DFT results

Within r²SCAN, GeIr2O5 (Pm) (remark: the magnetic order is undecided) is found to have a magnetic moment of 0.0 μB per atom. Ga₂SiN₃ (Pmc2₁, #26) was studied in r²SCAN, where its magnetic moment equals 0.0 μB per atom. MnPdPt (Pnma, #62) was studied in r²SCAN, where its magnetic moment equals 0.0 μB per atom. Within r²SCAN, Cu₅O₄F (P2₁/m, #11) is found to have a magnetic moment of 0.0 μB per atom. Within r²SCAN, BaAu3GaS4 (P21/c) is found to have a magnetic moment of 0.0 μB per atom. AgGaO2 (I-42d) was studied in r²SCANh, where its magnetic moment equals 0.0 μB per atom. Sn₂Nb₂O₅ (C2/m, #12) was studied in r²SCAN+rVV10 (remark: the magnetic order is undecided), where its magnetic moment equals 0.0 μB per atom. In experiments on NiMnO3 (R-3), the saturation moment per atom is 0.152 μB (0 K). Within r²SCAN, NiMnO₃ (C2/m, #12) is found to have a magnetic moment of 0.2 μB per atom. GaHf2O4 (Pc) was studied in r²SCAN, where its magnetic moment equals 0.0 μB per atom. Within r²SCAN, Ge₂Te (Cmcm, #63) is found to have a magnetic moment of 0.0 μB per atom. Within r²SCAN+rVV10, WP₂Se₇ (R3̄m, #166) is found to have a magnetic moment of 0.0 μB per atom. PrThCo₂C₂ (P4̄m2, #115) was studied in r²SCAN (remark: 4f moments left out), where its magnetic moment equals 0.0 μB per atom. Lu₂MgWO₄N₂ (P2₁, #4) was studied in r²SCANh, where its magnetic moment equals 0.0 μB per atom. Within r²SCAN, La2NbO5 (C2/m) is found to have a magnetic moment of 0.0 μB per atom. Within r²SCAN+U, quadruple perovskite CaCu₃Fe₄O₁₂ (Im3̄, #204) is found to have a magnetic moment of 0.0 μB per atom. La2NiSnS6 (Pmc21) was studied in r²SCAN+rVV10, where its magnetic moment equals 0.0 μB per atom. Mn₂Au₃Sb₃ (I4̄m2, #119) was studied in r²SCAN+rVV10, where its magnetic moment equals 1.1 μB per atom. Cu2GaGe (P21/m) was studied in r²SCAN, where its magnetic moment equals 0.0 μB per atom. Cd₃Be₂O₅ (P2₁/c, #14) was studied in r²SCAN, where its magnetic moment equals 0.0 μB per atom. sodium yttrium sulfide (R3̄m, #166) was studied in HSE06, where its magnetic moment equals 0.0 μB per atom. AlCrO₄F (R3m, #160) was studied in r²SCAN+rVV10, where its magnetic moment equals 0.0 μB per atom. Within r²SCAN, KSb5O12 (R3m) is found to have a magnetic moment of 0.0 μB per atom. Within r²SCAN+U, Cu₃MgSi₄O₁₂ (Pmma, #51) is found to have a magnetic moment of 0.0 μB per atom. MoGa₄ (Cmmm, #65) was studied in r²SCAN (remark: the magnetic order is undecided), where its magnetic moment equals 0.0 μB per atom. Within r²SCAN+rVV10, TiP₃N₆ (C2/c, #15) (remark: the magnetic order is undecided) is found to have a magnetic moment of 0.1 μB per atom. Within r²SCAN, FePTe (P21/c) is found to have a magnetic moment of 0.0 μB per atom. HfZr₂C (Fddd, #70) was studied in r²SCAN, where its magnetic moment equals 0.0 μB per atom. Within r²SCAN, MgFeAs (P4/nmm, #129) is found to have a magnetic moment of 0.0 μB per atom. YAgO₂ (R3̄m, #166) was studied in r²SCAN, where its magnetic moment equals 0.0 μB per atom. V5O8 (Pbca) was studied in r²SCAN+U, where its magnetic moment equals 0.7 μB per atom. Within r²SCAN+U, Sr2YMnO5 (C2/m) is found to have a magnetic moment of 0.0 μB per atom. Within r²SCAN, Hf₂TiO₆ (C2/c, #15) is found to have a magnetic moment of 0.0 μB per atom.